First-principles data

BaPt2P (#141) by DFT (PBEsol) (remark: without LO-TO splitting) → highest optical phonon frequency at Γ 503 cm^-1
MnN2Se2 (#164) by HSE06 hybrid DFT → density of states within about 0.2 eV of the Fermi energy 0.103 states/eV per atom, spin polarization P close to the Fermi level 99.97 %, largest single-site spin moment (m_max) 3.679 Bohr magnetons
Y3TiAl2O9 (#164) by HSE06 hybrid DFT → total magnetic moment per atom 0.06 Bohr magnetons per atom
TlInCl6 (#5), (001) biaxial strain, ε = -2.4% by HSE06+D3 → a 6.397 Å, b-axis length 11.07 Å, cell length c 6.596 Å, mass density 3.989 g/cm^3, mean nearest-neighbor separation 2.529 Å, minimum first-shell coordination distance d_min of Cl 2.520 Å
O (#92), under 2 GPa by LC-ωPBE → largest single-site spin moment (m_max) 0.825 Bohr magnetons
Ir2BC (P-6m2) by SevenNet-l3i5 (machine-learned potential) → lowest zone-centre optic mode frequency (negative when imaginary) -111.8 cm^-1
LaLuAu2O6 (#155) by BEEF-vdW → mean atomic volume 14.0 Å3/atom
Ru6BSi2 (#189) by HSE06 hybrid DFT → density of states within about 0.2 eV of the Fermi energy 0.492 states/eV per atom
InSbTe2 (#12) by MS2 → me* 0.12 mₑ
SnSe (#11), uniaxial strain ε = -3% along [100] by HISS+SOC → me* 0.21 mₑ
Cd2GeSiAs4 (P1), on the lattice of Hg2GeSiAs4 by HSE06 hybrid DFT → theoretical energy band gap 0.00 eV
RbLi3Ta4O12 (#204) by SevenNet-l3i5 (machine-learned potential) → bulk modulus B 120 GPa